{"compound": "KC (potassium carbide)", "space_group": "I4_1/acd", "system": "Si_C, substitution level 1/16", "method": "DFT-HSE06", "substitution energy E_sub [eV]": 1.63}
{"compound": "K2CuNbS4 (potassium copper niobium sulfide)", "space_group": "Fddd", "system": "Pb_Cu, substitution level 1/4", "method": "DFT-r2SCAN", "substitution energy E_sub [eV]": 1.86}